At the binary-encounter-Bethe (BEB) theory on Hartree-Fock orbitals with an ωB97M-V threshold level, gaseous Zn(Me-amd)2 (name: bis(N,N'-dimethylacetamidinato)zinc) (remark: not checked against measurements) shows a σ_max (total electron-impact ionization) of 31.3 Å² and an electron impact energy at maximum σ_ion of 78 eV.
At the a mean-field microkinetic model on RPBE//rev-vdW-DF2 (worse than guessing on published processes) level, thermal atomic layer deposition of MoSi2 from MoI4, followed by SiH4 and then H2, on the Si-terminated (112) surface of tetragonal MoSi2 (doses: 10 Pa for 2 s then 100 Pa for 10 s then 100 Pa for 10 s, with 5 s purges) (remark: this model missed its lab check; growth from the precursor alone may be false; saturation is unsure, as dense layers rebuild the surface; unlimited, CVD-like growth from an endless supply of gas, off the film's composition) shows a net growth per cycle (GPC) of Mo at 400 °C of 2.5 atoms/nm² and a net growth per cycle (GPC) of Si at 400 °C of 0.41 atoms/nm².
According to r2SCAN molecular dynamics, one impact of a neutral 14.3 eV Xe atom on bare Pt(111) (incident at 45° from the normal, on a line that passes 1.37 Å from Pt at the top and 0.74 Å from Pt at the top, slab at 0 K, depths below the host's highest atom, negative above it) (remark: one trajectory, not a mean) has an Ek(slab) after 83.8 fs of 1.22 eV, an Ek(slab) after 91.5 fs of 2.89 eV, an Ek(slab) after 147.8 fs of 2.81 eV, an Ek(slab) after 202.4 fs of 2.29 eV, an Ek(slab) after 238.6 fs of 1.96 eV and an Ek(slab) after 293 fs of 2.22 eV.
At the PBE0-D3(BJ) level, the gas-phase reaction SiMe3(SiH3) → SiMe3 + SiH3 shows a bond dissociation energy at 298 K (as an enthalpy) of 317.0 kJ/mol and an entropy of reaction at 298 K and 1 bar of 163 J/(mol K).